DFT results

Crystal  Space group  Case  Theory  Result
LiNaBr2  P4/mmm  -  GGA-PBE  electron band mass 0.31 m_e
TaW3Mo2N6  No. 156  (0001) biaxial strain, ε = -0.8%  r²SCAN  out-of-plane strain ε⊥ for the (0001) orientation 0.559 %